DFT results

With DFT-r2SCAN, we obtain for Zr₄ON₃ in Pm3̄m, cubic a modulus of rigidity of 137 GPa and a Young's modulus of 348 GPa.
Calculations on Al₂Cd₂Ac in I4/mmm, tetragonal with DFT-r2SCAN yield a modulus of rigidity of 43 GPa and a Young's modulus of 106 GPa.
With DFT-r2SCAN, we obtain for GaIrZrMg in P3̄, trigonal a modulus of rigidity of 35 GPa and a Young's modulus of 94 GPa.
With DFT-r2SCAN, we obtain for Sc5GaGe2 in Cmcm a modulus of rigidity of 69 GPa and a Young's modulus of 163 GPa.
Calculations on Mg3BiN in P63/mmc with DFT-r2SCAN yield a modulus of rigidity of 57 GPa and a Young's modulus of 137 GPa.
Calculations on Au₃SbS₃ in R3c, rhombohedral with DFT-r2SCAN yield a modulus of rigidity of 14 GPa and a Young's modulus of 37 GPa.
With DFT-r2SCAN, we obtain for PtCeBa₂O₆ in Fm3̄m, cubic a modulus of rigidity of 67 GPa and a Young's modulus of 176 GPa.
Calculations on perovskite TiCaO₃ in Pnma, orthorhombic with DFT-r2SCAN yield a modulus of rigidity of 113 GPa and a Young's modulus of 283 GPa. In the lab, it shows a shear modulus of 104 GPa (perovskite).